Calculated properties

Formula, Case, Functional, Remark, Binding energy (positive if bound) relative to 2 separate atoms of interstitial H 5.0 Å into the amorphous GeO2 (Fermi level at the VBM of Ge) [eV], Binding energy (positive if bound) relative to 2 separate atoms of interstitial H 5.0 Å into the amorphous GeO2 (Fermi level at mid-gap of Ge) [eV], Binding energy (positive if bound) relative to 2 separate atoms of interstitial H 5.0 Å into the amorphous GeO2 (Fermi level at the CBM of Ge) [eV]
O vacancy with 2 H atoms added near the interface between GeO2 and Ge(001), "a-GeO2 side of interface 1, d = 0.4 Å", r2SCAN, one site in one model; not checked against measurements, 1.10, 1.37, 1.29